Computed values

Hf4Zr [I4/m]
functional: r2SCAN
electronic DOS in a window of about ±0.2 eV centered on the Fermi energy: 1.332 states/eV per atom
Drude plasma energy ħω_p averaged over directions: 4.845 eV
bare in-plane plasma frequency ωp,ab: 5.020 eV
intraband plasma frequency ωp (E ∥ c): 4.474 eV
orientation-averaged ρλ product: 8.952 10⁻¹⁶ Ω m²
ρλ perpendicular to the c-axis: 8.548 10⁻¹⁶ Ω m²

RhPt3 [P4/mmm]
functional: LDA
electronic DOS in a window of about ±0.2 eV centered on the Fermi energy: 1.847 states/eV per atom